Simulation summary

Holes in LiHgPO4 (space group P-421m) was studied in HSE06+SOC, where its Seebeck coefficient at 900 K and a carrier concentration of 1e+18 cm⁻³ equals 810 μV/K, its Seebeck coefficient at 900 K and a carrier concentration of 1e+19 cm⁻³ equals 611 μV/K, its Seebeck coefficient at 900 K and a carrier concentration of 1e+20 cm⁻³ equals 413 μV/K and its Seebeck coefficient at 900 K and a carrier concentration of 1e+21 cm⁻³ equals 214 μV/K.

Holes in Cu₂ScInO₄ (space group No. 164) was studied in HSE06+SOC, where its Seebeck coefficient at 900 K and a carrier concentration of 1e+18 cm⁻³ equals 872 μV/K, its Seebeck coefficient at 900 K and a carrier concentration of 1e+19 cm⁻³ equals 674 μV/K, its Seebeck coefficient at 900 K and a carrier concentration of 1e+20 cm⁻³ equals 475 μV/K and its Seebeck coefficient at 900 K and a carrier concentration of 1e+21 cm⁻³ equals 276 μV/K.

Holes in CaMgS₂ (space group No. 166) was studied in HSE06+SOC, where its Seebeck coefficient at 900 K and a carrier concentration of 1e+18 cm⁻³ equals 704 μV/K, its Seebeck coefficient at 900 K and a carrier concentration of 1e+19 cm⁻³ equals 506 μV/K, its Seebeck coefficient at 900 K and a carrier concentration of 1e+20 cm⁻³ equals 316 μV/K and its Seebeck coefficient at 900 K and a carrier concentration of 1e+21 cm⁻³ equals 155 μV/K.

Holes in SrCaZr2O6 (space group Cmmm) was studied in HSE06+SOC, where its Seebeck coefficient at 900 K and a carrier concentration of 1e+18 cm⁻³ equals 827 μV/K, its Seebeck coefficient at 900 K and a carrier concentration of 1e+19 cm⁻³ equals 629 μV/K, its Seebeck coefficient at 900 K and a carrier concentration of 1e+20 cm⁻³ equals 432 μV/K and its Seebeck coefficient at 900 K and a carrier concentration of 1e+21 cm⁻³ equals 248 μV/K.

Within r2SCAN+SOC, holes in Sr3Si2As4 (space group C2/c) (remark: The undoped crystal's own electrons and holes change the coefficient by 10 μV/K or more up to 10¹⁸ per cm³ at 900 K, and the second set's often at heavier doping and lower temperature too. Those values hang on the gap, and on giving electrons and holes the same relaxation time. r2SCAN usually makes a gap too narrow. HSE06 gives these bands a gap of 1.47 eV) is found to have a Seebeck coefficient at 900 K and a carrier concentration of 1e+18 cm⁻³ of 668 μV/K, a Seebeck coefficient at 900 K and a carrier concentration of 1e+19 cm⁻³ of 520 μV/K, a Seebeck coefficient at 900 K and a carrier concentration of 1e+20 cm⁻³ of 324 μV/K and a Seebeck coefficient at 900 K and a carrier concentration of 1e+21 cm⁻³ of 139 μV/K.

N-type conduction in Sr₃GeO (space group No. 74) was studied in r2SCAN+SOC (remark: The undoped crystal's own electrons and holes change the coefficient by 10 μV/K or more up to 10¹⁸ per cm³ at 600 K and up to 10¹⁹ at 900 K, and the second set's often at heavier doping and lower temperature too. Those values hang on the gap, and on giving electrons and holes the same relaxation time. r2SCAN usually makes a gap too narrow. HSE06 gives these bands a gap of 0.56 eV), where its Seebeck coefficient at 900 K and a carrier concentration of 1e+18 cm⁻³ equals -61 μV/K, its Seebeck coefficient at 900 K and a carrier concentration of 1e+19 cm⁻³ equals -280 μV/K, its Seebeck coefficient at 900 K and a carrier concentration of 1e+20 cm⁻³ equals -168 μV/K and its Seebeck coefficient at 900 K and a carrier concentration of 1e+21 cm⁻³ equals -69 μV/K.

Holes in BaMgZn₂F₈ (space group No. 2) was studied in r2SCAN+SOC, where its Seebeck coefficient at 900 K and a carrier concentration of 1e+18 cm⁻³ equals 855 μV/K, its Seebeck coefficient at 900 K and a carrier concentration of 1e+19 cm⁻³ equals 656 μV/K, its Seebeck coefficient at 900 K and a carrier concentration of 1e+20 cm⁻³ equals 458 μV/K and its Seebeck coefficient at 900 K and a carrier concentration of 1e+21 cm⁻³ equals 259 μV/K.

Holes in ScSbTe₃ (space group No. 62) was studied in r2SCAN+SOC (remark: The undoped crystal's own electrons and holes change the coefficient by 10 μV/K or more up to 10¹⁸ per cm³ at 600 K and up to 10¹⁹ at 900 K, and the second set's often at heavier doping and lower temperature too. Those values hang on the gap, and on giving electrons and holes the same relaxation time. r2SCAN usually makes a gap too narrow. HSE06 gives these bands a gap of 0.95 eV), where its Seebeck coefficient at 900 K and a carrier concentration of 1e+18 cm⁻³ equals 73 μV/K, its Seebeck coefficient at 900 K and a carrier concentration of 1e+19 cm⁻³ equals 398 μV/K, its Seebeck coefficient at 900 K and a carrier concentration of 1e+20 cm⁻³ equals 267 μV/K and its Seebeck coefficient at 900 K and a carrier concentration of 1e+21 cm⁻³ equals 94 μV/K.

Within HSE06+SOC, n-type conduction in Mg₄ZnSe₅ (space group No. 160) is found to have a Seebeck coefficient at 900 K and a carrier concentration of 1e+18 cm⁻³ of -432 μV/K, a Seebeck coefficient at 900 K and a carrier concentration of 1e+19 cm⁻³ of -240 μV/K and a Seebeck coefficient at 900 K and a carrier concentration of 1e+20 cm⁻³ of -80 μV/K.

Within HSE06+SOC, electrons in Bi2Si2O7 (space group C2/m) is found to have a Seebeck coefficient at 900 K and a carrier concentration of 1e+18 cm⁻³ of -616 μV/K, a Seebeck coefficient at 900 K and a carrier concentration of 1e+19 cm⁻³ of -418 μV/K, a Seebeck coefficient at 900 K and a carrier concentration of 1e+20 cm⁻³ of -227 μV/K and a Seebeck coefficient at 900 K and a carrier concentration of 1e+21 cm⁻³ of -79 μV/K.

Holes in 2H delafossite silver indium oxide was studied in HSE06+SOC, where its Seebeck coefficient at 900 K and a carrier concentration of 1e+18 cm⁻³ equals 846 μV/K, its Seebeck coefficient at 900 K and a carrier concentration of 1e+19 cm⁻³ equals 649 μV/K, its Seebeck coefficient at 900 K and a carrier concentration of 1e+20 cm⁻³ equals 450 μV/K and its Seebeck coefficient at 900 K and a carrier concentration of 1e+21 cm⁻³ equals 249 μV/K.

Within HSE06+SOC, electrons in InAlP2 (space group P-4m2) is found to have a Seebeck coefficient at 900 K and a carrier concentration of 1e+18 cm⁻³ of -640 μV/K, a Seebeck coefficient at 900 K and a carrier concentration of 1e+19 cm⁻³ of -444 μV/K, a Seebeck coefficient at 900 K and a carrier concentration of 1e+20 cm⁻³ of -260 μV/K and a Seebeck coefficient at 900 K and a carrier concentration of 1e+21 cm⁻³ of -115 μV/K.